Computed values

With rSCAN, we obtain for TaNb2WO8 (space group P-1, #2) (remark: doubtful: it includes the strain energy of another functional's geometry) a formation energy referenced to the C2/m phases of Nb3WO8 and Ta3WO8 of -0.999 meV atom⁻¹.